Calculated properties

According to HSE, an Au_Ge center in rutile germania (charge 0, spin 1/2, about C2h symmetry, nucleus: Ge with 6 O at 1.86 to 1.91 Å, 3.47 Å from the atom with the most spin, mean of 4 alike) has a quadrupole coupling eQVzz/h of ⁷³Ge of 19.6 MHz, a field-gradient asymmetry η of 0.58, a net spin on the atom (in its Voronoi cell) of 0.001 electrons and a net p spin on the atom (in its PAW sphere) of 0.001 electrons.